Computed values

According to ωB97M-V//ωB97X-D3(BJ), the gas-phase dissociative ionization e⁻ + SnMe3I → SnMe2I⁺ + CH3 + 2 e⁻ (remark: not checked against measurements) has a thermodynamic energy threshold E_thr at 0 K of 9.72 eV.